First-principles data

Ge4HfSnO8 (space group P2/m) was studied in PBEsol, where its volume equals 14 Å³ per atom.
ordered Cd0.5Zn0.5S0.5Se0.5 (space group #26) (+2.4% [010] uniaxial strain) was studied in Stillinger-Weber (force field), where its volume equals 24 Å³ per atom.
Within GFN1-xTB (tight binding), ordered Si0.5Ge0.5 (space group #8) is found to have a volume of 23 Å³ per atom.
ordered PtGe0.375Si0.625 (space group #6) ((001) plane strained biaxially by -0.5%) was studied in SevenNet-l3i5 (machine-learned potential), where its volume equals 16 Å³ per atom.
ordered InP0.25As0.5Sb0.25 (space group #38) (-0.8% [010] uniaxial strain) was studied in PBE, where its volume equals 30 Å³ per atom.
Fe13Co3 (space group #123) ((001) plane strained biaxially by +1.5%) was studied in EAM (force field), where its volume equals 12 Å³ per atom.
Within MACE-MPA-0+D3(BJ) (machine-learned potential), bismuth ruthenate (space group #227) is found to have a volume of 13 Å³ per atom.
Within PBEsol, TaRuCN (space group #160) is found to have a volume of 11 Å³ per atom.
InGaSbCl (space group #156) (at 1 GPa) was studied in rev-vdW-DF2, where its volume equals 27 Å³ per atom.
Within LDA, KAlTi2O6 (space group #38) is found to have a volume of 15 Å³ per atom.
Co3NiCu4 (space group #5) ((100) plane strained biaxially by +0.5%) was studied in EAM (force field), where its volume equals 11 Å³ per atom.
HfWTi2O8 (space group Cmmm) was studied in PET-OMat-S (machine-learned potential), where its volume equals 12 Å³ per atom.
Cd2ZnCl6 (space group #12) ((010) plane strained biaxially by -0.8%) was studied in PET-MAD-S 1.6+D3(BJ) (machine-learned potential), where its volume equals 23 Å³ per atom.
Within MACE-MPA-0 (machine-learned potential), Ag3Cu3Al2 (space group #166) ((0001) plane strained biaxially by -2.4%) is found to have a volume of 14 Å³ per atom.
ordered In0.5Ga0.5O (space group #194) was studied in PET-MAD-S 1.6+D3(BJ) (machine-learned potential), where its volume equals 13 Å³ per atom.
Within PBEsol, PdRh2O4 (space group #227) is found to have a volume of 12 Å³ per atom.